Simulation summary

Q: What does r2SCAN give for Y2Ir2Cu (space group Immm) (on the lattice of Y2Ir2Ag)?
A: The density of states within about 0.2 eV of the Fermi level is 0.499 states/eV per atom, the Drude plasma energy (mean over directions) is 3.835 eV and the resistivity times mean free path, ρλ (mean over directions) is 17.54 10⁻¹⁶ Ω m².